TiGeO4 [Cmmm]
functional: r²SCAN
density: 5.17 g/cm³
cohesive energy: 5.88 eV/atom

Ba3 P3 Ru1 [P1]
functional: r²SCAN
formation energy: -1.08 eV per atom

K1 Mn2 P3 Zn2 [R-3m]
functional: r²SCAN
magnetic moment: 0.00 μB per atom

(100) Mg1 Sb2 Si1 surface [I-42d]
functional: r²SCAN
surface energy: 0.63 J/m²